DFT results

Within ωB97X-D3(BJ), the transition state of the gas-phase protolysis Nb((CH3)3CN)(N(CH3)2)3 + (CH3)3CNH2 → Nb((CH3)3CNH)((CH3)3CN)(N(CH3)2)2 + HN(CH3)2 (singlet path) is found to have a distance between the H and N atoms of the bond being made of 1.29 Å and a BO_Mayer(H–N) of the forming bond of 0.44.

the gas-phase reaction Mo(CO)5 + Si(NH2)4 → MoH(NHSi(NH2)3)(CO)5 (second reactant: a molecular model of an amino group; surface modeled: silicon nitride) was studied in ωB97X-D3(BJ) (remark: the path may end in a higher isomer of the product), where its separation in the product of the hydrogen and nitrogen atoms whose bond was cleaved equals 3.71 Å and its Mayer bond order of the new Mo-H bond in the product equals 0.67.

Within ωB97X-D3(BJ), the gas-phase reactant complex of Hf(N(CH3)2)4 + N2H4 -> Hf(N(CH3)2)3(NH2NH) + HN(CH3)2 (protolysis) (calculated as a singlet) is found to have a hydrogen–nitrogen distance for the bond that the reaction forms of 2.23 Å and a Mayer bond order (MBO) of the H–N bond created during the reaction of 0.00.

the reactant complex of the gas-phase protolysis Ta((CH3)3CN)(N(CH3)2)3 + (CH3)3CNH2 → Ta((CH3)3CNH)((CH3)3CN)(N(CH3)2)2 + HN(CH3)2 (calculated as a singlet) was studied in ωB97X-D3(BJ), where its hydrogen–nitrogen distance for the bond that the reaction forms equals 2.71 Å and its Mayer bond order (MBO) of the H–N bond created during the reaction equals 0.00.

Within ωB97X-D3(BJ), the transition state of the gas-phase protolysis Ti(N(CH3)2)3Cp + HCOOH → Ti(N(CH3)2)2(HCOO)Cp + HN(CH3)2 (2-step reaction in the singlet state, step 1) is found to have a hydrogen–nitrogen distance for the bond that the reaction forms of 1.38 Å and a Mayer bond order (MBO) of the H–N bond created during the reaction of 0.32.

the product adduct Ta(N(CH3)2)4(NH2NH)···HN(CH3)2 of the gas-phase protolysis of Ta(N(CH3)2)5 by N2H4 (calculated as a singlet) was studied in ωB97X-D3(BJ), where its hydrogen–nitrogen distance for the bond that the reaction forms equals 1.03 Å and its Mayer bond order (MBO) of the H–N bond created during the reaction equals 0.89.

Within ωB97X-D3(BJ), the product complex of the gas-phase protolysis Co(Me-amd)2 + HI → Co(Me-amd)I + HMe-amd (quartet; HMe-amd: N,N'-dimethylacetamidine, Me-amd: N,N'-dimethylacetamidinate) is found to have a hydrogen–nitrogen distance for the bond that the reaction forms of 1.02 Å and a Mayer bond order (MBO) of the H–N bond created during the reaction of 0.91.

Within ωB97X-D3(BJ), the product complex of the gas-phase protolysis Ru(Me-amd)2(CO)2 + H2O2 → Ru(Me-amd)(OOH)(CO)2 + HMe-amd (singlet; HMe-amd: N,N'-dimethylacetamidine, Me-amd: N,N'-dimethylacetamidinate) is found to have a hydrogen–nitrogen distance for the bond that the reaction forms of 1.04 Å and a Mayer bond order (MBO) of the H–N bond created during the reaction of 0.86.